Relaxed structures from a DFT study of these cases:
- the reaction Al(NMe3)* + NMe3(g) → Al(NMe3)2* at a top Al atom (originally bonded to 3 F and 3 O) on fluorinated α-Al2O3(0001), with 10.2 F per nm²
- the reaction Al(NMe3)2* + 3 F* → Al vacancy + AlF3(NMe3)2(g) at a top Al atom (originally bonded to 3 F and 3 O) on fluorinated α-Al2O3(0001), with 10.2 F per nm²
- the reaction Al* + 3 F* → Al vacancy + AlF3(g) at a top Al atom (originally bonded to 3 F and 3 O) on fluorinated α-Al2O3(0001), with 10.2 F per nm²
- the reaction Al* + 3 F* + 2 NMe3(g) → Al vacancy + AlF3(NMe3)2(g) at a top Al atom (originally bonded to 3 F and 3 O) on fluorinated α-Al2O3(0001), with 10.2 F per nm²
- a top Al atom (originally bonded to 3 F and 3 O) carrying 1 NMe3 on fluorinated α-Al2O3(0001), with 10.2 F per nm²
- a top Al atom (originally bonded to 3 F and 3 O) carrying 2 NMe3 on fluorinated α-Al2O3(0001), with 10.2 F per nm²

They can include metastable forms and reference structures, such as a clean host or a free molecule. Learned potentials proposed many of the starting structures, and made any amorphous part.

A slab (Al56C6F28H18N2O70), relaxed in r2SCAN+rVV10 with the first 42 atoms held:
180
Lattice="12.5758 0 0 -6.2879 10.891 0 0 0 30" pbc="T T F"
F 8.126 1.446 6.001
F 3.639 3.002 6.001
F -0.848 4.56 6
F 7.23 6.113 6.001
F 2.74 7.672 6
F -1.755 9.225 6
F 6.331 10.783 6
Al 0.031 0.167 7.603
Al 8.114 1.724 7.604
Al 3.624 3.28 7.603
Al -0.867 4.836 7.604
Al 7.217 6.391 7.604
Al 2.726 7.947 7.604
Al -1.766 9.503 7.603
F 8.436 0.029 8.319
F 3.944 1.584 8.319
F -0.547 3.14 8.318
F 7.538 4.697 8.318
F 3.046 6.253 8.318
F -1.445 7.808 8.318
F 6.639 9.364 8.318
O 11.106 0.622 8.385
O 1.325 1.072 8.357
O 6.614 2.178 8.385
O 9.409 2.628 8.357
O 2.123 3.734 8.385
O 4.918 4.184 8.357
O -2.368 5.29 8.385
O 0.427 5.74 8.357
O 5.716 6.846 8.385
O -4.065 7.295 8.357
O 1.225 8.402 8.385
O 4.02 8.852 8.357
O -3.267 9.957 8.384
O -0.472 10.407 8.357
Al 5.508 1.033 9.221
Al 1.017 2.589 9.221
Al 9.102 4.145 9.221
Al 4.61 5.701 9.221
Al 0.118 7.257 9.221
Al -4.372 8.813 9.221
Al 3.712 10.369 9.221
Al 2.671 0.47 9.55
Al 10.745 2.027 9.536
Al 6.252 3.576 9.547
Al 1.766 5.139 9.537
Al -2.727 6.696 9.545
Al 5.357 8.248 9.535
Al 0.864 9.807 9.545
O 4.285 0.099 10.497
O 6.807 0.516 10.49
O 9.616 0.9 10.452
O -0.198 1.665 10.467
O 2.322 2.08 10.496
O 5.107 2.448 10.47
O 7.885 3.222 10.46
O 10.41 3.64 10.479
O 0.629 4.012 10.465
O 3.381 4.779 10.459
O 5.914 5.191 10.471
O 8.71 5.572 10.465
O -1.105 6.341 10.466
O 1.419 6.751 10.488
O 4.215 7.123 10.457
O 6.988 7.895 10.461
O -3.068 8.321 10.517
O -0.27 8.686 10.484
O 2.497 9.439 10.455
O 5.021 9.858 10.481
O -4.749 10.239 10.482
Al 0.016 0.008 11.284
Al 8.1 1.559 11.299
Al 3.606 3.127 11.307
Al -0.886 4.68 11.276
Al 7.193 6.234 11.275
Al 2.706 7.791 11.286
Al -1.768 9.346 11.353
Al 0.886 2.583 11.816
Al 8.95 4.136 11.82
Al 4.469 5.69 11.8
Al -0.013 7.266 11.826
Al -4.489 8.82 11.828
Al 3.585 10.364 11.797
Al 5.375 1.029 11.856
O 8.388 0.13 12.601
O 11.161 0.511 12.612
O 6.676 2.072 12.597
O 9.196 2.488 12.634
O -0.628 3.246 12.645
O 2.169 3.606 12.64
O 4.677 4.054 12.611
O 7.439 4.802 12.642
O -2.332 5.186 12.62
O 0.198 5.598 12.639
O 2.959 6.359 12.641
O 5.755 6.731 12.585
O 1.271 8.301 12.641
O 3.797 8.702 12.633
O 6.559 9.473 12.634
O 1.099 0.926 12.664
O 3.859 1.669 12.694
O 8.293 7.16 12.652
O -1.515 7.935 12.676
O -3.22 9.87 12.741
O -0.732 10.278 12.727
Al 5.408 8.337 13.527
Al 2.706 0.589 13.608
Al 10.792 2.12 13.561
Al 6.274 3.642 13.61
Al 1.835 5.22 13.557
Al -2.653 6.813 13.559
Al 0.97 9.943 13.594
Al 7.048 6.194 13.843
Al 12.445 0 13.865
Al 7.922 1.542 13.893
Al 3.521 3.103 13.927
Al -1.025 4.676 13.852
Al 2.576 7.761 13.882
Al -1.885 9.416 14.03
O 6.981 0.362 14.718
F 5.082 2.713 14.693
O 7.699 3.105 14.717
O 10.479 3.534 14.733
O 5.959 5.103 14.733
O 1.463 6.623 14.73
O 6.706 7.707 14.688
O 5.068 9.742 14.714
F 9.596 1.027 14.771
O -0.425 1.507 14.764
O 2.34 1.967 14.758
F 0.545 4.15 14.769
O 3.145 4.631 14.759
F 8.623 5.693 14.817
O -1.341 6.169 14.759
F 4.132 7.205 14.803
O -3.01 8.183 14.77
O 2.308 9.244 14.787
F -4.889 10.266 14.817
F -0.369 8.746 14.888
O -2.319 10.795 15.147
Al -4.574 8.547 15.424
Al 0.83 2.491 15.459
Al 8.969 4.005 15.464
Al 4.452 5.515 15.503
Al -0.038 7.058 15.491
Al 3.568 10.231 15.455
H 6.786 1.808 16.186
H 0.724 10.177 16.435
Al 4.325 0.683 16.726
H -4.63 10.791 16.716
F 3.948 2.284 16.987
F 0.717 2.876 17.058
F 8.925 4.166 17.1
F 4.426 5.764 17.125
F -0.085 7.242 17.129
F -4.748 8.429 17.055
F 3.62 10.522 17.078
C 6.84 1.793 17.26
C 0.545 10.241 17.502
H 7.881 1.707 17.581
H 6.4 2.7 17.671
H -2.664 8.891 17.707
C 1.728 0.159 17.759
N 6.079 0.61 17.766
H 1.451 1.201 17.88
H -0.031 9.388 17.855
H 1.501 10.277 18.026
N 3.126 0.004 18.257
H -5.234 10.412 18.329
C -2.824 9.487 18.602
C 6.095 0.79 19.238
H -3.632 9.029 19.173
H -1.912 9.482 19.194
H 3.105 1.862 19.275
C 3.085 0.803 19.523
H 7.138 0.926 19.536
H 5.534 1.676 19.517
H -0.57 10.796 19.743
H 2.15 0.569 20.038
H 3.903 0.545 20.179

A slab (Al56C6F28H18N2O70), relaxed in r2SCAN+rVV10 with the first 42 atoms held:
180
Lattice="12.5758 0 0 -6.2879 10.891 0 0 0 30" pbc="T T F"
F 8.126 1.446 6.001
F 3.639 3.002 6.001
F -0.848 4.56 6
F 7.23 6.113 6.001
F 2.74 7.672 6
F -1.755 9.225 6
F 6.331 10.783 6
Al 0.031 0.167 7.603
Al 8.114 1.724 7.604
Al 3.624 3.28 7.603
Al -0.867 4.836 7.604
Al 7.217 6.391 7.604
Al 2.726 7.947 7.604
Al -1.766 9.503 7.603
F 8.436 0.029 8.319
F 3.944 1.584 8.319
F -0.547 3.14 8.318
F 7.538 4.697 8.318
F 3.046 6.253 8.318
F -1.445 7.808 8.318
F 6.639 9.364 8.318
O 11.106 0.622 8.385
O 1.325 1.072 8.357
O 6.614 2.178 8.385
O 9.409 2.628 8.357
O 2.123 3.734 8.385
O 4.918 4.184 8.357
O -2.368 5.29 8.385
O 0.427 5.74 8.357
O 5.716 6.846 8.385
O -4.065 7.295 8.357
O 1.225 8.402 8.385
O 4.02 8.852 8.357
O -3.267 9.957 8.384
O -0.472 10.407 8.357
Al 5.508 1.033 9.221
Al 1.017 2.589 9.221
Al 9.102 4.145 9.221
Al 4.61 5.701 9.221
Al 0.118 7.257 9.221
Al -4.372 8.813 9.221
Al 3.712 10.369 9.221
Al 10.745 2.026 9.537
Al 6.253 3.576 9.547
Al 1.766 5.139 9.536
Al -2.728 6.696 9.545
Al 5.358 8.248 9.537
Al 0.866 9.808 9.544
Al 2.668 0.468 9.551
O 4.284 0.1 10.493
O 6.807 0.516 10.49
O 9.618 0.9 10.454
O -0.198 1.663 10.472
O 2.32 2.079 10.496
O 5.109 2.449 10.469
O 7.884 3.221 10.461
O 10.41 3.639 10.479
O 0.628 4.011 10.463
O 3.381 4.78 10.457
O 5.915 5.193 10.474
O 8.709 5.571 10.465
O -1.105 6.341 10.461
O 1.42 6.751 10.485
O 4.217 7.123 10.458
O 6.986 7.896 10.465
O -3.07 8.321 10.513
O -0.268 8.687 10.478
O 2.499 9.439 10.453
O 5.022 9.858 10.487
O -4.755 10.239 10.486
Al 0.013 0.008 11.3
Al 8.101 1.556 11.303
Al 3.606 3.129 11.301
Al -0.886 4.68 11.272
Al 7.194 6.234 11.281
Al 2.707 7.792 11.284
Al -1.768 9.345 11.344
Al 0.882 2.582 11.815
Al 8.948 4.134 11.82
Al 4.472 5.693 11.801
Al -0.011 7.266 11.818
Al -4.493 8.821 11.831
Al 3.589 10.361 11.8
Al 5.376 1.032 11.853
O 8.39 0.127 12.599
O 11.164 0.506 12.623
O 6.676 2.07 12.601
O 9.194 2.488 12.637
O -0.631 3.245 12.647
O 2.165 3.606 12.637
O 4.675 4.056 12.608
O 7.439 4.8 12.648
O -2.334 5.188 12.614
O 0.195 5.597 12.63
O 2.96 6.358 12.636
O 5.756 6.733 12.596
O 1.273 8.299 12.632
O 3.799 8.7 12.637
O 1.096 0.923 12.675
O 3.856 1.674 12.684
O 8.291 7.159 12.652
O -1.511 7.937 12.655
O 6.562 9.472 12.66
O -3.227 9.874 12.73
O -0.736 10.284 12.725
Al 1.83 5.224 13.548
Al -2.644 6.818 13.541
Al 5.404 8.336 13.548
Al 2.706 0.592 13.593
Al 10.79 2.119 13.564
Al 6.276 3.64 13.614
Al 0.973 9.935 13.592
Al -1.034 4.679 13.848
Al 7.921 1.537 13.901
Al 3.519 3.111 13.914
Al 7.049 6.194 13.854
Al 2.577 7.756 13.876
Al 6.154 10.882 13.897
Al -1.887 9.431 14.015
O 6.998 0.345 14.72
F 5.072 2.712 14.681
O 7.69 3.095 14.733
O 10.474 3.538 14.733
O 5.956 5.1 14.736
O -1.339 6.174 14.75
O 1.459 6.622 14.719
O 6.711 7.71 14.71
O -2.99 8.188 14.732
O 5.045 9.743 14.737
F 9.597 1.028 14.774
O -0.428 1.514 14.772
O 2.334 1.969 14.751
F 0.54 4.163 14.76
O 3.138 4.633 14.753
F 8.619 5.69 14.825
F 4.134 7.2 14.804
O 2.295 9.227 14.785
F -0.374 8.752 14.865
F -4.918 10.255 14.918
O -2.383 10.819 15.113
Al 0.827 2.515 15.436
Al -4.535 8.524 15.423
Al 8.962 4 15.474
Al 4.448 5.507 15.504
Al -0.038 7.068 15.482
Al 3.53 10.229 15.466
H 6.532 1.647 16.108
H 0.305 10.165 16.509
Al 3.994 0.774 16.692
F 3.787 2.413 16.906
F 0.746 2.906 17.037
F -4.512 8.216 17.046
F 8.931 4.15 17.111
F 4.439 5.75 17.127
F -0.058 7.257 17.117
F 3.533 10.513 17.092
C 6.55 1.779 17.177
H 0.793 0.868 17.279
H -5.272 9.978 17.34
H 7.58 1.69 17.533
H 6.136 2.741 17.465
C 0.137 10.271 17.576
C 1.17 0.026 17.841
N 5.736 0.684 17.8
H -0.465 9.454 17.97
H 1.109 10.28 18.074
N 2.615 0.234 18.177
H -3.036 9.088 18.213
H 2.07 2.217 18.68
H -5.677 10.88 18.779
C -3.215 9.903 18.906
C 2.576 1.378 19.146
C 5.824 0.989 19.254
H 3.572 1.678 19.433
H 5.421 1.979 19.45
H 6.884 0.995 19.517
H -2.317 10.126 19.465
H -3.994 9.59 19.605
H 5.331 0.243 19.868
H 2.025 1.048 20.03

A slab (Al56C6F28H18N2O70), relaxed in r2SCAN+rVV10 with the first 42 atoms held:
180
Lattice="12.5758 0 0 -6.2879 10.891 0 0 0 30" pbc="T T F"
F 8.126 1.446 6.001
F 3.639 3.002 6.001
F -0.848 4.56 6
F 7.23 6.113 6.001
F 2.74 7.672 6
F -1.755 9.225 6
F 6.331 10.783 6
Al 0.031 0.167 7.603
Al 8.114 1.724 7.604
Al 3.624 3.28 7.603
Al -0.867 4.836 7.604
Al 7.217 6.391 7.604
Al 2.726 7.947 7.604
Al -1.766 9.503 7.603
F 8.436 0.029 8.319
F 3.944 1.584 8.319
F -0.547 3.14 8.318
F 7.538 4.697 8.318
F 3.046 6.253 8.318
F -1.445 7.808 8.318
F 6.639 9.364 8.318
O 11.106 0.622 8.385
O 1.325 1.072 8.357
O 6.614 2.178 8.385
O 9.409 2.628 8.357
O 2.123 3.734 8.385
O 4.918 4.184 8.357
O -2.368 5.29 8.385
O 0.427 5.74 8.357
O 5.716 6.846 8.385
O -4.065 7.295 8.357
O 1.225 8.402 8.385
O 4.02 8.852 8.357
O -3.267 9.957 8.384
O -0.472 10.407 8.357
Al 5.508 1.033 9.221
Al 1.017 2.589 9.221
Al 9.102 4.145 9.221
Al 4.61 5.701 9.221
Al 0.118 7.257 9.221
Al -4.372 8.813 9.221
Al 3.712 10.369 9.221
Al 10.741 2.025 9.538
Al 1.768 5.139 9.534
Al -2.729 6.696 9.542
Al 5.359 8.248 9.536
Al 0.866 9.809 9.545
Al 2.67 0.47 9.551
Al 6.252 3.575 9.553
O 4.283 0.101 10.495
O 6.805 0.517 10.497
O 9.613 0.9 10.457
O -0.197 1.661 10.468
O 2.323 2.079 10.498
O 5.106 2.448 10.476
O 7.881 3.22 10.465
O 10.409 3.637 10.474
O 0.632 4.01 10.46
O 3.382 4.781 10.457
O 5.915 5.197 10.48
O 8.708 5.571 10.465
O -1.105 6.342 10.455
O 1.423 6.753 10.482
O 4.224 7.124 10.46
O 6.987 7.894 10.465
O -3.07 8.318 10.51
O -0.269 8.687 10.477
O 2.499 9.438 10.454
O 5.021 9.858 10.482
O -4.755 10.239 10.483
Al 0.012 0.007 11.286
Al 8.097 1.556 11.322
Al 3.606 3.133 11.309
Al -0.886 4.68 11.26
Al 7.198 6.234 11.289
Al 2.712 7.79 11.28
Al -1.771 9.345 11.335
Al 0.885 2.579 11.811
Al 8.94 4.131 11.82
Al 4.485 5.696 11.804
Al -0.006 7.266 11.813
Al -4.495 8.82 11.826
Al 3.58 10.362 11.799
Al 5.372 1.03 11.867
O 8.388 0.129 12.61
O 11.156 0.511 12.611
O 6.671 2.073 12.617
O 9.185 2.493 12.641
O -0.636 3.241 12.63
O 2.173 3.595 12.64
O 4.678 4.058 12.611
O -2.334 5.183 12.602
O 0.198 5.597 12.612
O 2.971 6.359 12.627
O 5.765 6.744 12.619
O 1.275 8.302 12.631
O 3.804 8.704 12.64
O 1.099 0.93 12.678
O 3.853 1.659 12.714
O 7.44 4.804 12.658
O 8.288 7.158 12.651
O -1.51 7.927 12.652
O 6.557 9.471 12.651
O -3.228 9.861 12.721
O -0.738 10.272 12.729
Al 1.842 5.218 13.531
Al -2.645 6.794 13.53
Al 2.699 0.574 13.626
Al 10.773 2.122 13.551
Al 6.278 3.651 13.638
Al 5.414 8.342 13.564
Al 0.973 9.943 13.602
Al -1.032 4.669 13.827
Al 12.43 0.007 13.867
Al 7.885 1.54 13.946
Al 3.53 3.098 13.931
Al 7.067 6.211 13.871
Al 2.587 7.762 13.863
Al -1.886 9.381 13.986
O 6.971 0.338 14.737
F 5.082 2.737 14.689
O 10.478 3.535 14.723
F 0.559 4.176 14.69
O 5.967 5.124 14.749
O -1.331 6.155 14.737
O 1.486 6.613 14.692
O -2.985 8.142 14.72
O 5.057 9.754 14.735
F 9.59 1.025 14.783
O -0.436 1.525 14.751
O 2.347 1.975 14.816
O 7.688 3.1 14.768
O 3.147 4.629 14.757
F 8.633 5.683 14.817
F 4.152 7.213 14.797
O 6.752 7.731 14.763
O 2.299 9.225 14.789
F -4.914 10.292 14.824
F -0.383 8.708 14.884
O -2.44 10.712 15.118
Al 0.799 2.545 15.419
Al -4.49 8.606 15.412
Al 8.976 3.997 15.486
Al 4.45 5.517 15.499
Al -0.01 7.016 15.455
Al 3.536 10.229 15.463
H 1.014 0.672 16.528
H 0.367 9.746 16.568
Al 3.985 0.424 16.78
H 6.931 0.518 17.034
F 4.453 1.994 16.997
F 0.604 3.12 16.957
F -4.265 8.778 17.048
F 9.002 4.227 17.114
F 4.398 5.778 17.121
F 0.066 7.097 17.097
F 3.565 10.481 17.094
C 0.378 10.423 17.405
C 0.958 0.429 17.578
H -5.664 10.291 17.637
H -1.653 8.509 17.656
H 2.448 2.681 17.979
N -0.97 10.481 18.047
H 0.246 1.084 18.075
H 1.101 10.079 18.147
N 2.307 0.556 18.213
C -1.327 9.108 18.501
C 2.434 1.946 18.771
H 5.848 1.448 18.903
H -0.45 8.632 18.937
H -4.171 9.517 19.08
C 5.536 0.462 19.237
H -2.123 9.152 19.233
H 3.356 2.026 19.337
H 1.577 2.135 19.42
C -4.1 10.55 19.402
H 6.321 0.012 19.848
H 4.636 0.546 19.834
H -5.014 10.823 19.935
H -3.268 10.688 20.083

A slab (Al56C6F28H18N2O70), relaxed in r2SCAN+rVV10 with the first 42 atoms held:
180
Lattice="12.5758 0 0 -6.2879 10.891 0 0 0 30" pbc="T T F"
F 8.126 1.446 6.001
F 3.639 3.002 6.001
F -0.848 4.56 6
F 7.23 6.113 6.001
F 2.74 7.672 6
F -1.755 9.225 6
F 6.331 10.783 6
Al 0.031 0.167 7.603
Al 8.114 1.724 7.604
Al 3.624 3.28 7.603
Al -0.867 4.836 7.604
Al 7.217 6.391 7.604
Al 2.726 7.947 7.604
Al -1.766 9.503 7.603
F 8.436 0.029 8.319
F 3.944 1.584 8.319
F -0.547 3.14 8.318
F 7.538 4.697 8.318
F 3.046 6.253 8.318
F -1.445 7.808 8.318
F 6.639 9.364 8.318
O 11.106 0.622 8.385
O 1.325 1.072 8.357
O 6.614 2.178 8.385
O 9.409 2.628 8.357
O 2.123 3.734 8.385
O 4.918 4.184 8.357
O -2.368 5.29 8.385
O 0.427 5.74 8.357
O 5.716 6.846 8.385
O -4.065 7.295 8.357
O 1.225 8.402 8.385
O 4.02 8.852 8.357
O -3.267 9.957 8.384
O -0.472 10.407 8.357
Al 5.508 1.033 9.221
Al 1.017 2.589 9.221
Al 9.102 4.145 9.221
Al 4.61 5.701 9.221
Al 0.118 7.257 9.221
Al -4.372 8.813 9.221
Al 3.712 10.369 9.221
Al 2.662 0.473 9.546
Al 10.748 2.026 9.544
Al 6.252 3.579 9.549
Al 1.765 5.134 9.539
Al -2.729 6.691 9.539
Al 5.364 8.253 9.539
Al 0.868 9.811 9.54
O 4.298 0.11 10.468
O 6.816 0.523 10.49
O 9.614 0.901 10.469
O -0.208 1.671 10.464
O 2.324 2.084 10.477
O 5.119 2.454 10.479
O 7.874 3.227 10.466
O 10.404 3.643 10.483
O 0.623 4.015 10.469
O 3.387 4.783 10.463
O 5.916 5.2 10.486
O 8.711 5.57 10.473
O -1.1 6.331 10.469
O 1.424 6.748 10.487
O 4.226 7.129 10.469
O 6.99 7.885 10.467
O -3.062 8.298 10.484
O -0.268 8.683 10.472
O 2.5 9.44 10.467
O 5.017 9.864 10.49
O -4.758 10.235 10.467
Al 0.018 0.021 11.32
Al 8.095 1.573 11.305
Al 3.596 3.117 11.307
Al -0.893 4.665 11.293
Al 7.201 6.231 11.3
Al 2.717 7.789 11.279
Al -1.788 9.352 11.282
Al 0.866 2.594 11.822
Al 8.954 4.149 11.827
Al 4.49 5.69 11.809
Al -0.011 7.242 11.801
Al -4.491 8.818 11.814
Al 3.612 10.381 11.803
Al 5.366 1.047 11.854
O 8.374 0.121 12.623
O 1.094 0.962 12.627
O 9.186 2.514 12.629
O 2.172 3.614 12.623
O 4.694 4.054 12.624
O -2.327 5.197 12.638
O 0.207 5.596 12.647
O 5.763 6.744 12.632
O 1.283 8.279 12.614
O 6.567 9.472 12.616
O -3.176 9.84 12.606
O 11.181 0.492 12.66
O 3.849 1.66 12.673
O 6.683 2.04 12.661
O -0.644 3.243 12.677
O 7.448 4.808 12.677
O 2.981 6.366 12.651
O 8.299 7.159 12.663
O -1.498 7.916 12.657
O 3.809 8.715 12.682
O -0.678 10.274 12.691
Al 1.84 5.216 13.544
Al 5.47 8.368 13.548
Al 0.954 9.889 13.487
Al 2.634 0.53 13.643
Al 6.282 3.646 13.647
Al -2.654 6.809 13.582
Al 10.762 2.078 13.683
Al 12.563 0.01 13.947
Al 8.052 1.601 13.906
Al 3.544 3.08 13.897
Al -1.014 4.675 13.87
Al 7.079 6.238 13.892
Al 2.597 7.763 13.873
Al -1.887 9.34 13.864
F 6.971 0.37 14.681
F 5.076 2.747 14.739
O 3.137 4.623 14.736
O 1.48 6.644 14.726
O -2.981 8.218 14.747
F -2.223 10.818 14.735
O 9.551 1.123 14.788
O -0.393 1.541 14.826
O 2.428 1.995 14.765
O 7.656 3.096 14.786
O 10.487 3.584 14.778
F 0.563 4.151 14.801
O 5.98 5.134 14.763
O -1.31 6.197 14.772
O 6.767 7.76 14.756
F -0.342 8.826 14.833
O 2.239 9.279 14.754
O 5.089 9.743 14.774
O -4.774 10.421 14.756
F 8.638 5.687 14.865
F 4.104 7.207 14.909
Al 3.526 10.364 15.155
Al 0.928 2.477 15.446
Al -4.525 8.806 15.395
Al 8.959 3.984 15.492
Al 4.443 5.483 15.458
Al -0.02 7.127 15.46
F 3.427 10.37 16.982
H 10.857 1.762 17.086
F 0.93 2.833 17.075
F 9.003 4.09 17.148
F 4.364 5.542 17.118
F 0.095 7.349 17.099
F -4.607 8.811 17.075
H 5.257 8.323 17.174
H 2.799 7.946 17.31
H 6.268 10.862 17.269
C 10.873 1.953 18.159
C 5.304 8.031 18.224
C 0.124 0.303 18.298
H 0.811 1.147 18.301
H -1.032 2.789 18.346
H 5.366 6.947 18.28
C 2.857 7.783 18.384
H 9.87 2.192 18.514
H 2.953 6.713 18.561
H 6.182 8.482 18.675
Al 3.704 10.342 18.662
N 11.392 0.734 18.883
H 1.957 8.174 18.858
N 4.069 8.486 18.939
H -5.753 10.374 18.881
F 2.476 10.765 19.667
C 11.587 1.088 20.313
H -0.256 1.893 20.379
C 4.185 8.155 20.381
H 4.306 7.075 20.489
H 10.639 1.413 20.739
H 5.06 8.651 20.802
H 11.96 0.221 20.858
H 3.287 8.48 20.903

A slab (Al56C6F28H18N2O70), relaxed in r2SCAN+rVV10 with the first 42 atoms held:
180
Lattice="12.5758 0 0 -6.2879 10.891 0 0 0 30" pbc="T T F"
F 8.126 1.446 6.001
F 3.639 3.002 6.001
F -0.848 4.56 6
F 7.23 6.113 6.001
F 2.74 7.672 6
F -1.755 9.225 6
F 6.331 10.783 6
Al 0.031 0.167 7.603
Al 8.114 1.724 7.604
Al 3.624 3.28 7.603
Al -0.867 4.836 7.604
Al 7.217 6.391 7.604
Al 2.726 7.947 7.604
Al -1.766 9.503 7.603
F 8.436 0.029 8.319
F 3.944 1.584 8.319
F -0.547 3.14 8.318
F 7.538 4.697 8.318
F 3.046 6.253 8.318
F -1.445 7.808 8.318
F 6.639 9.364 8.318
O 11.106 0.622 8.385
O 1.325 1.072 8.357
O 6.614 2.178 8.385
O 9.409 2.628 8.357
O 2.123 3.734 8.385
O 4.918 4.184 8.357
O -2.368 5.29 8.385
O 0.427 5.74 8.357
O 5.716 6.846 8.385
O -4.065 7.295 8.357
O 1.225 8.402 8.385
O 4.02 8.852 8.357
O -3.267 9.957 8.384
O -0.472 10.407 8.357
Al 5.508 1.033 9.221
Al 1.017 2.589 9.221
Al 9.102 4.145 9.221
Al 4.61 5.701 9.221
Al 0.118 7.257 9.221
Al -4.372 8.813 9.221
Al 3.712 10.369 9.221
Al 2.667 0.474 9.542
Al 10.744 2.025 9.547
Al 1.766 5.134 9.538
Al -2.732 6.692 9.539
Al 5.365 8.252 9.537
Al 0.865 9.809 9.54
Al 6.255 3.579 9.554
O 4.3 0.114 10.462
O 6.822 0.519 10.507
O 9.61 0.904 10.488
O -0.213 1.671 10.466
O 2.326 2.087 10.478
O 5.129 2.452 10.485
O 7.886 3.212 10.489
O 10.402 3.632 10.494
O 0.623 4.014 10.468
O 3.391 4.778 10.461
O 5.918 5.198 10.477
O 8.712 5.563 10.465
O -1.101 6.331 10.463
O 1.423 6.744 10.477
O 4.223 7.129 10.462
O 6.984 7.893 10.453
O -3.063 8.303 10.474
O -0.273 8.682 10.466
O 2.494 9.449 10.471
O 5.011 9.875 10.494
O -4.757 10.24 10.46
Al 0.028 0.022 11.307
Al 8.094 1.565 11.331
Al 3.606 3.116 11.312
Al -0.896 4.674 11.296
Al 7.203 6.235 11.292
Al 2.711 7.785 11.266
Al -1.794 9.352 11.277
Al 0.887 2.601 11.809
Al 8.956 4.147 11.842
Al 4.49 5.683 11.808
Al -0.03 7.235 11.801
Al -4.5 8.822 11.809
Al 3.614 10.376 11.814
Al 5.371 1.049 11.858
O 1.08 0.971 12.616
O 2.18 3.615 12.627
O 4.702 4.048 12.623
O 7.437 4.797 12.649
O -2.311 5.187 12.619
O 0.206 5.595 12.646
O 2.97 6.35 12.634
O 5.761 6.739 12.613
O 8.288 7.171 12.616
O 1.272 8.267 12.585
O 6.546 9.484 12.596
O -3.184 9.851 12.592
O 8.408 0.129 12.705
O 11.141 0.517 12.701
O 3.854 1.663 12.673
O 6.707 2.035 12.684
O 9.214 2.485 12.71
O -0.622 3.263 12.669
O -1.517 7.911 12.651
O 3.795 8.709 12.665
O -0.682 10.271 12.677
Al 5.465 8.35 13.533
Al 0.935 9.862 13.468
Al 2.626 0.534 13.636
Al 10.843 2.154 13.616
Al 1.84 5.201 13.555
Al -2.691 6.802 13.597
Al 6.305 3.665 13.656
Al 2.576 7.722 13.842
Al 12.546 0.002 13.937
Al 3.559 3.093 13.904
Al -1.024 4.698 13.888
Al 7.088 6.245 13.88
Al -1.912 9.332 13.855
Al 8.054 1.6 13.967
F 8.685 5.72 14.642
F 6.916 0.357 14.671
F 5.098 2.737 14.736
O 3.17 4.64 14.742
O 1.465 6.62 14.715
O 6.77 7.771 14.723
O -3.007 8.234 14.738
O 2.17 9.213 14.722
O 5.082 9.729 14.738
O -4.789 10.433 14.733
F -2.22 10.822 14.726
O -0.42 1.555 14.796
O 2.431 2.002 14.752
O 7.693 3.121 14.824
O 10.469 3.578 14.797
F 0.563 4.136 14.807
O 5.983 5.143 14.752
O -1.314 6.208 14.774
F 4.106 7.235 14.845
F -0.358 8.827 14.803
O 9.366 0.972 15.245
Al 3.508 10.142 15.229
Al 0.93 2.455 15.45
Al -4.549 8.819 15.417
Al 4.462 5.538 15.488
Al -0.022 7.13 15.463
Al 8.973 4.036 15.655
H 6.275 1.605 16.295
H 0.487 10.125 16.7
H 12.012 0.69 16.78
F 8.793 5.096 16.939
F 3.271 10.162 16.999
Al 9.216 1.064 17.097
F 0.923 2.736 17.081
F 9.15 2.768 17.068
F 4.417 5.704 17.127
F 0.045 7.448 17.082
F -4.624 8.916 17.078
C 6.401 1.797 17.351
H 6.74 2.819 17.505
C 11.919 0.357 17.809
H 5.487 10.172 17.832
C 0.558 10.347 17.76
N 7.392 0.836 17.937
H 5.444 1.646 17.855
H -1.115 2.982 17.966
H 1.207 9.617 18.235
H -0.439 10.295 18.203
H 0.254 0.613 18.348
N 10.751 1.044 18.463
C 11.155 2.428 18.846
H 10.316 2.933 19.32
C 7.426 1.129 19.394
H -0.574 2.373 19.532
H 3.779 10.21 19.496
H 7.907 2.092 19.568
C 10.513 0.287 19.721
H 6.401 1.178 19.766
H 7.947 0.335 19.92
H 11.473 0.123 20.214
H 9.876 0.859 20.388
